With r2SCAN+rVV10, we obtain for a free-standing (010) film of 3 cation layers cut from θ (C2/m) Al2O3 (indexed on a 11.8 × 2.9 × 5.6 Å cell, bare) (remark: not checked against measurements; the film left that phase as it relaxed, and what it became depends on the search) a half the slab's total excess 2D stress along the 5.61 Å lattice vector (tensile positive) of 1.72 N/m, an excess stress per surface transverse to the 5.61 Å cell edge (positive values tensile) of 3.18 N/m and a per-face excess shear stress magnitude along the 5.61 Å cell vector of 0.77 N/m.